Simulation summary

Crystal, System, Method, Remark, Final-state (screening) part of the Al 2p3/2 shift (relative to the substrate's own line) [eV]
AlN(0001) slab with three F adatoms per four first-layer Al atoms, "surface Al atom (bonded to 3 N and F; 1.8 Å below the adsorbate-free surface's top heavy atom; one of 2 alike) beside intact adsorbed H2S, coverage 1.00 per nm²", r2SCAN ΔSCF on r2SCAN+rVV10 geometries, "its lab check passed, but had no case like this; the slab has an unscreened polarization field; a bond of the surface opens", 0.29